Task: estimate the PET-OMAD-S (machine-learned potential) result for orthorhombic NbV2W3Mo6 in No. 65.
Answer: cell volume per atom 15.2 A^3/atom

Q: What does PBEsol give for rhombohedral Ba2Au6ZnGa(10-10) in No. 166 (7.9 Å film)?
A: The N(E) within ~0.2 eV of E_F is 0.390 states/eV per atom.

Q: What does r²SCAN+D3(BJ) give for a two-dimensional (2D) nanosheet of trigonal TaFeTe2 in No. 156 (2 layers) (remark: doubtful)?
A: The WF is 4.36 eV.

Task: estimate the PBEsol result for the neutral point defect Pd_i in cubic ErPd3S4 in No. 223 (32-atom cell).
Answer: N(E) within ~0.4 eV of E_F 0.744 states/eV per atom, spin polarisation in the vicinity of the Fermi level -68.03 %, total spin moment m_s of the cell 10.09 μ_B and max. atomic spin moment m_s 2.534 μ_B

Q: What does WC give for tetragonal NbWO5 in No. 129?
A: The E_form is -2.45 eV atom⁻¹.

Q: What does HISS give for a two-dimensional (2D) nanosheet of rhombohedral LaH2Cl in No. 166 (3 layers)?
A: The calculated band gap E_g is 3.61 eV.

Q: What does SevenNet-l3i5 (machine-learned potential) give for tetragonal CoSnPb in No. 127?
A: The cell volume per atom is 20.4 A^3/atom.

Task: estimate the r²SCAN-L result for orthorhombic Nb3VMo2Si4 in No. 38.
Answer: N(E) within ~0.4 eV of E_F 0.674 states/eV per atom